Calculated properties

Calculations on strontium arsenide (Sr3As2) in Pnma, #62 with r²SCAN and r²SCAN+rVV10 yield a highest polar LO phonon frequency of 202 1/cm.

Calculations on C8H8Br2CoN4 in I4_122, #98 with r²SCAN+rVV10 and HSE06 yield a highest polar LO phonon frequency of 3219 1/cm.

Calculations on Ca3MgTe4 in Cmmm with r²SCAN and r²SCAN+rVV10 yield a highest polar LO phonon frequency of 241 1/cm.

Calculations on orthorhombic SrPbO3 in Pnma, #62 with r²SCAN yield a highest polar LO phonon frequency of 594 1/cm.